DFT results

Calculations on MoCo3Ni12 in P4/mmm with r2SCAN meta-GGA yield a largest sphere-integrated spin magnetisation of 2.14 μB.
Calculations on Bi6VO8(PO4)2 in C2 with r2SCAN+U yield a largest sphere-integrated spin magnetisation of 0.80 μB.
Calculations on CoRuRh6 in P4/mmm with r2SCAN meta-GGA yield a largest sphere-integrated spin magnetisation of 2.20 μB.
With r2SCAN meta-GGA, we obtain for HfMn6Si6 in P6/mmm a largest sphere-integrated spin magnetisation of 2.19 μB.